Simulation summary

With r²SCAN, we obtain for a nearest-neighbor C_Al–Si_Al pair in α-Al2O3 [R-3c] (charge -1, C1 symmetry, atom: the defect's Si, with 3 O and 1 C as neighbours) a single-atom (Einstein) wavenumber (stiffest axis, with all other atoms held) of 753 cm-1, a single-atom (Einstein) wavenumber (middle axis, with all other atoms held) of 715 cm-1 and a single-atom (Einstein) wavenumber (softest axis, with all other atoms held) of 568 cm-1.

With HSE06 at r2SCAN's lattice, we obtain for a nearest-neighbor C_N–Si_Al pair in wurtzite AlN (charge +1, Cs symmetry, atom: the defect's C, with 1 Si and 3 Al as neighbours) a single-atom (Einstein) wavenumber (stiffest axis, with all other atoms held) of 786 cm-1.

With r²SCAN, we obtain for a nearest-neighbor O_P–P_In pair in cubic InP [F-43m] (charge +1, C3v symmetry, atom: the defect's P, with 3 P as neighbours) (remark: further local modes may be missing) a single-atom (Einstein) wavenumber (stiffest axis, with all other atoms held) of 292 cm-1, a single-atom (Einstein) wavenumber (middle axis, with all other atoms held) of 291 cm-1 and a single-atom (Einstein) wavenumber (softest axis, with all other atoms held) of 266 cm-1.

Calculations on a nearest-neighbor Al_Ge–F_i pair in Ge-I (at the measured lattice, charge -2, C3v symmetry, atom: the defect's F, with 1 Al and 9 Ge as neighbours) with r²SCAN yield a single-atom (Einstein) wavenumber (stiffest axis, with all other atoms held) of 413 cm-1, a single-atom (Einstein) wavenumber (middle axis, with all other atoms held) of 236 cm-1 and a single-atom (Einstein) wavenumber (softest axis, with all other atoms held) of 235 cm-1.

With r²SCAN, we obtain for a nearest-neighbor Be_Ga–Si_Ga pair in cubic AsGa (charge 0, Cs symmetry, atom: the defect's Be, with 4 As as neighbours) a single-atom (Einstein) wavenumber (stiffest axis, with all other atoms held) of 468 cm-1, a single-atom (Einstein) wavenumber (middle axis, with all other atoms held) of 455 cm-1 and a single-atom (Einstein) wavenumber (softest axis, with all other atoms held) of 421 cm-1.

With r²SCAN, we obtain for interstitial H next to interstitial O in hexagonal La2O3 [P-3m1] (charge -1, at a 6-fold site of O, C2h symmetry, atom: the defect's H, with 2 O and 6 La as neighbours) (remark: the structure may be metastable in r2SCAN) a single-atom (Einstein) wavenumber (stiffest axis, with all other atoms held) of 1265 cm-1, a single-atom (Einstein) wavenumber (middle axis, with all other atoms held) of 1234 cm-1 and a single-atom (Einstein) wavenumber (softest axis, with all other atoms held) of 1053 cm-1.

Calculations on a nearest-neighbor F_N–P_N pair in wurtzite GaN (charge +2, Cs symmetry, atom: the defect's F, with 4 Ga as neighbours) with r²SCAN yield a single-atom (Einstein) wavenumber (stiffest axis, with all other atoms held) of 265 cm-1, a single-atom (Einstein) wavenumber (middle axis, with all other atoms held) of 227 cm-1 and a single-atom (Einstein) wavenumber (softest axis, with all other atoms held) of 206 cm-1.

Calculations on a nearest-neighbor Cl_O–Sc_Zr pair in monoclinic O2Zr (charge +2, at a 3-fold site of O, C1 symmetry, atom: the defect's Cl, with 1 O, 1 Sc and 2 Zr as neighbours) with HSE06 at r2SCAN's lattice yield a single-atom (Einstein) wavenumber (stiffest axis, with all other atoms held) of 416 cm-1.

Calculations on a nearest-neighbor Si_C–Vac_C pair in 4H-CSi [P6_3mc] (4H polytype, charge +1, C1 symmetry, atom: the defect's Si, with 4 Si as neighbours) with r²SCAN yield a single-atom (Einstein) wavenumber (stiffest axis, with all other atoms held) of 516 cm-1, a single-atom (Einstein) wavenumber (middle axis, with all other atoms held) of 500 cm-1 and a single-atom (Einstein) wavenumber (softest axis, with all other atoms held) of 458 cm-1.

Calculations on Ga on Hf's site next to N on O's site in HfZrO4 [Pc] (polar orthorhombic phase, Hf and Zr in alternate (001) planes, charge +1, at a 3-fold site of O, C1 symmetry, atom: the defect's N, with 1 O, 1 Ga and 1 Zr as neighbours) with r²SCAN yield a single-atom (Einstein) wavenumber (stiffest axis, with all other atoms held) of 745 cm-1, a single-atom (Einstein) wavenumber (middle axis, with all other atoms held) of 619 cm-1 and a single-atom (Einstein) wavenumber (softest axis, with all other atoms held) of 360 cm-1.

Calculations on a nearest-neighbor Li_Zn–Vac_Zn pair in sphalerite SeZn (charge -1, Cs symmetry, atom: the defect's Li, with 3 Se as neighbours) with r²SCAN yield a single-atom (Einstein) wavenumber (stiffest axis, with all other atoms held) of 406 cm-1, a single-atom (Einstein) wavenumber (middle axis, with all other atoms held) of 352 cm-1 and a single-atom (Einstein) wavenumber (softest axis, with all other atoms held) of 198 cm-1.

Calculations on P on Te's site in zinc-blende CdTe [F-43m] (charge -1, Td symmetry, atom: the defect's P, with 4 Cd as neighbours) with r²SCAN yield a single-atom (Einstein) wavenumber (stiffest axis, with all other atoms held) of 287 cm-1, a single-atom (Einstein) wavenumber (middle axis, with all other atoms held) of 287 cm-1 and a single-atom (Einstein) wavenumber (softest axis, with all other atoms held) of 286 cm-1.